1. Ta$_3$NiGe$_2$Si$_2$ (Pmm2): rev-vdW-DF2 DOS near E$_F$ (about ±0.2 eV) 0.384 states/eV per atom
2. Pu$_2$SOF$_2$ (P$\bar{4}$m2): rev-vdW-DF2+U+SOC largest local magnetic moment (spin contribution) 4.727 μ_B, magnitude of the largest atomic orbital magnetic moment 3.195 μ_B
3. Mg$_2$CdZnTe$_4$ (I$\bar{4}$2m): SCAN+rVV10 directional harmonic mean hole mass ⟨1/m$_h$*⟩⁻¹ 0.355 mₑ
4. Pb4SiGe3 (Pmm2): SOGGA (remark: doubtful: it relaxed to a cell whose proportions differ from the given one's by over 8%) DOS near E$_F$ (about ±0.2 eV) 0.440 states/eV per atom